First-principles data

Ge1 In2 N4 Sn1 (I-42m) was studied in PBEsol, where its lowest zone-centre optic mode frequency (negative when imaginary) equals 77.18 1/cm.
Within optPBE-vdW, Al2 Pd1 (Fm-3m) (+3.6% biaxial strain in the (001) plane) is found to have a lowest zone-centre optic mode frequency (negative when imaginary) of 209.6 1/cm.
Ni1 V5 (Cmmm) was studied in PBEsol, where its lowest zone-centre optic mode frequency (negative when imaginary) equals 146.3 1/cm.
ordered Rb0.5Na0.5Br (R-3m) was studied in HSE06, where its lowest zone-centre optic mode frequency (negative when imaginary) equals 64.39 1/cm.
Co3 N1 Pt1 (Pm-3m) (+2% biaxial strain in the (001) plane) was studied in r2SCAN, where its lowest zone-centre optic mode frequency (negative when imaginary) equals 119.7 1/cm.
Within SevenNet-0 (machine-learned potential), Sr2BiH2 (I4/mmm) (on the lattice of Sr2BiF2) is found to have a lowest zone-centre optic mode frequency (negative when imaginary) of 67.20 1/cm.
Within r2SCAN, Hg3 Se1 Te4 Zn2 (R3m) is found to have a lowest zone-centre optic mode frequency (negative when imaginary) of 17.17 1/cm.
NiIn2 (Fm-3m) (on the lattice of PdIn2) was studied in r2SCAN, where its lowest zone-centre optic mode frequency (negative when imaginary) equals 111.6 1/cm.
Within HSE06, Co1 La1 Si1 (I41md) is found to have a lowest zone-centre optic mode frequency (negative when imaginary) of 13.54 1/cm.
HgCdSSe (P63mc) was studied in BEEF-vdW, where its lowest zone-centre optic mode frequency (negative when imaginary) equals 18.74 1/cm.
HfTiMnPd (P4mm) was studied in MACE-MPA-0 (machine-learned potential), where its lowest zone-centre optic mode frequency (negative when imaginary) equals 79.45 1/cm.
Within PBEsol, As1 N3 Nb2 Ta2 (Pmm2) (-1.6% biaxial strain in the (001) plane) is found to have a lowest zone-centre optic mode frequency (negative when imaginary) of 75.25 1/cm.
B1 titanium carbide (+2% uniaxial strain along [111]) was studied in GFN1-xTB (tight binding), where its lowest zone-centre optic mode frequency (negative when imaginary) equals 368.1 1/cm.
ordered Ta1.5Nb0.5Re (P4/mmm) was studied in HISS, where its lowest zone-centre optic mode frequency (negative when imaginary) equals 96.29 1/cm.
YNi2Si2 (I4/mmm) was studied in HSE06, where its lowest zone-centre optic mode frequency (negative when imaginary) equals 136.2 1/cm.
BaIrNiCu (R3m) was studied in PET-OMat-S (machine-learned potential), where its lowest zone-centre optic mode frequency (negative when imaginary) equals 50.04 1/cm.